r²SCAN+rVV10 gives wurtzite Al0.75Sc0.25N with Zr on 6.25% of the cation sites and compensating vacancies on 2.08% of the cation sites ((0001) film at -3% biaxial strain, one quasi-random Al32Sc12Zr3N48 cell, uniform polarization reversal through the layered hexagonal structure) (remark: not checked against measurements) an energy barrier for polarization reversal of 391.1 meV per formula unit, a ΔE(reversed − initial), same dopant site occupancy of 9.5 meV per formula unit and a ½ΔP on switching, c-axis component of 121.1 μC/cm2. LDA predicts that ZrO₂ in the polar orthorhombic Pca2₁ phase with Al on 6.25% of the cation sublattice, layered by filling adjacent cation planes ⊥ b in turn, and charge-compensating vacancies on 1.56% of O sites (zero stress, Zr₃₀Al₂O₆₃ supercell, homogeneous polarization switching via the tetragonal phase) (remark: not checked against measurements) has an energy barrier for polarization reversal of 7.8 meV per formula unit, a ΔE(reversed − initial), same dopant site occupancy of -4.0 meV per formula unit and a ½ΔP on switching, c-axis component of 40.9 μC/cm2. HSE06 on r²SCAN+rVV10 geometries gives Pca2₁ ZrO₂:N (3.12% anion-site substitution, 1.56% of O sites vacant for charge compensation) ((111) film, in-plane strain +2% (biaxial), Zr₃₂O₆₁N₂ cell, uniform P → −P path via the tetragonal structure) (remark: not checked against measurements; probably an upper bound; the tetragonal structure is distorted) an energy barrier for polarization reversal of 21.9 meV per formula unit. r²SCAN+rVV10 predicts that barium-doped Hf₀.₅Zr₀.₅O₂ in the polar Pca2_1 phase, Ba on 3.12% of cation sites with compensating V_O on 1.56% of O sites (Zr₁₆Hf₁₅BaO₆₃ SQS (one configuration), (001) film strained biaxially by -1%, collective polarization reversal, anions crossing the cation planes, Pbcm-mediated) (remark: not checked against measurements) has an energy barrier for polarization reversal of 139.0 meV per formula unit, a ΔE(reversed − initial), same dopant site occupancy of 0.7 meV per formula unit and a ½ΔP on switching, c-axis component of 62.9 μC/cm2.